| compound | symmetry | system | functional | result |
|---|---|---|---|---|
| tetragonal WSi₂ | - | Sn_{Si} center, biaxial ε∥ = +2% on (001), 25% Sn | AM05 | density of states within about 0.4 eV of the Fermi energy 0.176 states/eV per atom |
| (11-20) O3-KCrS₂ surface | - | t_film = 5.4 Å | DFT (LDA) | largest local spin magnetic moment μ_spin 3.033 μB |
| (111) vacancy-ordered double perovskite Rb₂PdCl₆ surface | - | t_film = 5.7 Å | HSEsol | CBM depth below vacuum 5.0 eV |
| BiSbTe₃ | P2₁/m, no. 11 | 2D slab, 1-layer | PBE+D4 | CBM depth below vacuum 4.2 eV |